Computed values

La6SbS4 (space group Cmcm); r2SCAN+rVV10; shortest La–S distance: 2.86 angstrom; shortest La–Sb distance: 3.21 angstrom
NiK4P2S8 (space group No. 2); HSE06; theoretical energy gap: 3.02 eV
Zn5TaZr6 (space group No. 71); r²SCAN; density of states at the Fermi energy: 0.96 per eV per atom
SrBa3Po4 (space group No. 65); r2SCAN + SOC; electronic band gap at the r2SCAN+SOC level: 1.07 eV
Pd2Ni2TiZrHfAs4 (space group No. 6); r²SCAN (remark: metallic, and in good metals electrons carry most of the heat); B/G ratio: 2.25; longitudinal acoustic velocity: 5.11 km/s; shear sound velocity: 2.70 km/s; average elastic wave velocity vm: 3.01 km/s; Debye temperature: 353 K; minimal lattice thermal conductivity (k_min): 0.90 W/(m·K)
V4AcGd3O16 (space group No. 21); HSE06; theoretical energy gap: 4.54 eV
Cu2YSi2 (space group No. 129); r²SCAN; lightness in the CIE L*a*b* color space: 76; redness (a*): 0.00; b* value: -3; CIELAB chroma C*: 3
Cr2NiK2Se6 (space group No. 12); r²SCAN; antiferromagnetic transition temperature: 20 K; mean-field transition temperature TMF: 141 K; paramagnetic Curie–Weiss temperature: 63 K